Calculated properties

compound & symmetry & system & method & remark & result \\
\hline
Co2PtSi6 & P-3m1 & - & MACE-MPA-0 (machine-learned potential) & without LO-TO splitting & highest phonon wavenumber at q = 0 (without LO–TO splitting) 382 cm⁻¹ \\
La4FeRu3Si4 & I-42m & - & DFT-PBEsol & - & second-order elastic constant C$_{33}$ 80.68 GPa; second-order elastic constant C$_{44}$ 22.20 GPa \\
WTa$_3$O$_8$ & Cm & under 6 GPa & rev-vdW-DF2 & - & electronic density of states near the Fermi level (within about 0.4 eV) 0.232 states/eV per atom \\
K$_2$SeBr$_6$ & Fm$\bar{3}$m & ε_[111] = -2%, uniaxial & GLLB-SC & doubtful & conduction-band effective mass 0.40 mₑ \\